{"compound": "cubic ZrN", "system": "(110)-oriented surface, 11.3 Å thick film", "method": "LDA", "E_vac − EF [eV]": 3.15, "expt.": "ZrN (Fm-3m): work function = 3.9 eV"}
{"compound": "Ti", "system": "(11-20)-cut slab, thickness ~7 Å, Ta replacing the outermost Ti atoms", "method": "optB86b-vdW", "E_vac − EF [eV]": 4.04}
{"compound": "OsS2", "space_group": "Pnnm", "system": "(100)-oriented surface, 9.0 Å thick film", "method": "LDA", "E_vac − EF [eV]": 5.17}
{"compound": "BSb", "space_group": "F-43m", "system": "(110) surface, 5.6 Å film", "method": "HSEsol", "remark": "doubtful: the run may have ended in a false, metastable or unconverged electronic or spin state", "E_vac − EF [eV]": 5.35}